We ran r2SCAN+rVV10 on YRhAl5 (space group P4/mmm) (remark: doubtful) and found that its density of states within about 0.4 eV of the Fermi level is 0.228 states/eV per atom.
When a Ti_Mn center in MnAl (space group Pm-3m) (1-in-16 replacement) is calculated with r2SCAN+rVV10, the density of states within about 0.4 eV of the Fermi level is 0.514 states/eV per atom, the spin polarisation near the Fermi level is -35.54 % and the largest spin moment on one atom is 3.468 μB.